Calculated properties

| formula | space group | case | theory | remark | highest-frequency Γ mode without LO–TO splitting [cm⁻¹] |
|---|---|---|---|---|---|
| Zr3As | Pm-3n, #223 | - | PBEsol | without LO-TO splitting | 226 |
| RhTi2 | I4/mmm, #139 | -3% uniaxial strain parallel to [001] | PBEsol | without LO-TO splitting | 351 |